wurtzite AlN (space group P63mc), Hf on Al's site next to Si on Al's site, charge +1, spin 1/2, about C1 symmetry, nucleus: Al with 4 N at 1.88 to 1.91 Å, 5.33 Å from the atom with the most spin; HSE (remark: sensitive to the k-mesh; rough, as it's sensitive to the k-mesh; the isotropic part lacks core polarization); smallest-magnitude principal component of A(²⁷Al) 14.8 MHz; aluminum-27 A-tensor principal value ranked second by magnitude 14.9 MHz; aluminum-27 A-tensor principal value with the largest magnitude 16.9 MHz